Calculated properties

We ran DFT-PBEsol on a (10-11)-oriented film of IrPd2Sn4 (ca. 11 Å thick, in the ordered crystal's own setting, outermost Sn sites occupied by Pb) and found that its mean density of states in a window of roughly ±0.2 eV centred on EF is 0.486 states/eV per atom.

We ran mBJ on an Ag dopant on an In site (Ag(In)) in InNbO4 [No. 13] (25% Ag doping) (remark: doubtful: the cells may be in different spin or electronic states, so their differences needn't come from the stated change) and found that its total spin magnetic moment of the cell is 2 Bohr magnetons.

We ran HISS+SOC on the (0 0 1) face of RbIF [No. 139] (10.3-Å-thick slab) and found that its theoretical energy gap is 0.00 eV.

We ran DFT-r2SCAN on a neutral Ga vacancy (V(Ga)) in InGaAl2P4 [No. 160] (simulation box of 32 atoms) and found that its mean outward NN displacement Δr around the defect is 0.018 Å and its maximum atomic displacement in the host lattice is 0.051 Å.

When a vanadium dopant on a Ti site in TiW7 [No. 123] (1 in every 4 substituted) is calculated with HISS, the mean density of states in a window of roughly ±0.4 eV centred on EF is 0.303 states/eV per atom.

We ran DFT-HSE06 on a Rh dopant on a Zn site (Rh(Zn)) in chalcopyrite-type ZnSnP2 (1 in every 10 substituted) and found that its substitution energy E_sub is 1.37 eV.

When a (11-20)-oriented film of Zr2Zn2GaAl (thickness ~8 Å, Mg replacing the outermost Al atoms) is calculated with DFT-PBEsol, the mean density of states in a window of roughly ±0.2 eV centred on EF is 0.687 states/eV per atom.

We ran r2SCAN+rVV10 on Ta2VO6 [No. 136] (remark: not the ground state) and found that its theoretical energy gap is 0.30 eV.